Simulation summary

Formula, System, Method, Remark, Result
NiAl(110) surface carrying 4.3 Br atoms per nm² on its terrace, "etch step *NiBr + *Br → NiBr2(g) (the Ni is an adatom, and takes Br from the terrace), A = 0.92 nm² per surface cell", r²SCAN+rVV10, not checked against measurements, ΔEr to the lowest-energy adsorbed product found -0.24 eV
reaction [CH3][N]1[Si]2[N]([CH3])[C]12[CH3]* → cyclo[C(CH3)N(CH3)SiN(CH3)]* on Co(0001), -, r²SCAN+rVV10//rev-vdW-DF2, not checked against measurements, ΔE of reaction with adsorbates at infinite separation 0.41 eV
the reaction H2O2* → 2 OH* on Ir(111) precovered with 9.7 O per nm², 1.03 nm² cell, RPBE//rev-vdW-DF2, "not checked against measurements; the layer rearranges into a higher form than its reference, and a lower one may exist; the search may have missed a lower arrangement of the layer", ΔE of reaction with adsorbates at infinite separation -1.54 eV
H-terminated Si(110) (one H per surface Si atom), "etch step (*Si)(*SiH)2SiH + H2O2(g) → (*SiH)2SiH(OH) + *Si(OH) (H2O2 breaking the Si-Si back bond), 1.25 nm² slab model", RPBE//r²SCAN+rVV10, not checked against measurements, product energy relative to the separated reactants -3.53 eV
(0001) face of β-Si3N4 bearing 6.0 NH2 and 6.0 NH per 100 Å², "reaction N-InMe2* + N2H4 → N-InMe(NHNH2)* + CH4 (co-reactant's ligand exchange; following N-H* + InMe3 → N-InMe2* + CH4; the grafted In is bonded to one N and two NH2 of the surface), lateral cell size 1.50 nm²", HSE06-D3(BJ)//r²SCAN+rVV10 with a ωB97M-V cluster correction, not checked against measurements, "E_rxn (non-interacting reactants to non-interacting products) -0.45 eV; reaction energy ΔEr before product desorption, referenced to the separated reactants -0.65 eV; volatile by-product desorption energy 0.20 eV"
the reaction Al(C2H5)3* + CuCl* → Al(C2H5)3Cl* + Cu* on Al/Cu-terminated η2-CuAl(001) (axes b < c < a), -, rev-vdW-DF2, this method puts whole depositions too far uphill, ΔE of reaction with adsorbates at infinite separation 0.39 eV
the reaction CH3O* → CH3* + O* on Al-terminated D023-ZrAl3(110), -, r²SCAN+rVV10//rev-vdW-DF2, not checked against measurements, ΔE of reaction with adsorbates at infinite separation -0.96 eV
the reaction cyclo[CH(Si)CHCHCHCH]* → (Cp)* + Si* on Si-terminated HfSi(210) (axes b < c < a), -, optB88-vdW//rev-vdW-DF2, not checked against measurements, ΔE of reaction with adsorbates at infinite separation -0.91 eV